DFT (r2SCAN) gives Ra2PdV2O8 (C2/m) a ρ of 5.42 g/cc, an energy above the lowest-energy combination of other phases of 31 meV per atom and a cohesive energy per atom of 5.59 eV per atom.
DFT (r2SCAN) predicts that Ni3SrAs3 (Pm-3n) has a ρ of 6.06 g/cc, an energy above the lowest-energy combination of other phases of 118 meV per atom, a cohesive energy per atom of 3.97 eV per atom and a density of states at the Fermi energy of 0.66 per eV per atom.
DFT (r2SCAN) predicts that Sc12Ni3N12H2 (P21/m) has a ρ of 4.73 g/cc, an energy above the lowest-energy combination of other phases of 25 meV per atom, a cohesive energy per atom of 6.07 eV per atom and a density of states at the Fermi energy of 0.12 per eV per atom.
DFT (r2SCAN) gives SiOS (I-43m) a ρ of 1.71 g/cc, an energy above the lowest-energy combination of other phases of 79 meV per atom and a cohesive energy per atom of 5.30 eV per atom.
r²SCAN+rVV10 gives BaZrO3 (R-3) (no spin) a ρ of 5.67 g/cc and a cohesive energy per atom of 6.87 eV per atom. When BaZrO3 (perovskite type, Pm-3m) is measured, the density is 6.232 g/cm³ (X-ray cell volume).
DFT (r2SCAN) gives TiHfBiTlO6 (R3m) a ρ of 8.79 g/cc, an energy above the lowest-energy combination of other phases of 86 meV per atom and a cohesive energy per atom of 5.76 eV per atom.
r²SCAN+rVV10 gives Mg7Cs4Sb14 (P23) a ρ of 4.57 g/cc and a cohesive energy per atom of 2.57 eV per atom.
DFT (r2SCAN) predicts that ZnLiGe (Pnma) (nonmagnetic calculation) has a ρ of 4.86 g/cc, a cohesive energy per atom of 2.52 eV per atom and a density of states at the Fermi energy of 0.235 per eV per atom.